1. diffusion of Mo within the plane of the Σ3 (112)/[11̄0] symmetric tilt GB of FCC Rh: GGA-PBEsol (remark: the same calculation in r2SCAN missed its lab check) migration barrier of the Mo_Rh–V_Rh complex in the [11̄0] direction 1.28 eV, migration barrier of the Mo_Rh–V_Rh complex in the [111̄] direction 1.37 eV, E_m of the Mo interstitial/interstitialcy along [11̄0] 0.77 eV, E_m of the Mo interstitial/interstitialcy along [111̄] 0.80 eV